{"formula": "reaction Rh(acac)(CO)2* → Rh(CH3C(O)CHC(CH2)O)(CO)2* + H* on Rh(211) precovered with 1.7 acac per nm²", "case": "1.78 nm² cell, acac: acetylacetonate", "xc": "optB88-vdW//rev-vdW-DF2", "remark": "the same calculation in rev-vdW-DF2 missed its lab check on clean surfaces' barriers; any barrier to entering the layer is left out", "TS energy vs. gas-phase reactant [eV]": -2.08}
{"formula": "the reaction CH3CH(CH3)OH* → CH3CH(CH3)O* + H* on Mo(110) precovered with 1.8 CH2CHCHCH2 per nm²", "case": "1.12 nm² cell", "xc": "r²SCAN+rVV10//rev-vdW-DF2", "remark": "the same calculation in rev-vdW-DF2 missed its lab check on clean surfaces' barriers; the layer has a lower arrangement that the search missed; any barrier to entering the layer is left out", "TS energy vs. gas-phase reactant [eV]": -0.63}
{"formula": "elementary step HCHO* → HCO* + H* on CH₃-covered Ru(0001) with 5.9 preadsorbed CH₃ per nm²", "case": "supercell area of 1.02 nm²", "xc": "r²SCAN+rVV10//rev-vdW-DF2", "remark": "the same calculation in rev-vdW-DF2 missed its lab check on clean surfaces' barriers; any barrier to entering the layer is left out", "TS energy vs. gas-phase reactant [eV]": -1.15}
{"formula": "the reaction Ir(C2H4)2(Cp)* → Ir(C2H4)(Cp)* + C2H4* on Ir(211)", "xc": "RPBE//rev-vdW-DF2", "remark": "it probably has a faster way to split; only an estimate, as no saddle converged; further bonds break past the saddle", "TS energy vs. gas-phase reactant [eV]": -2.04}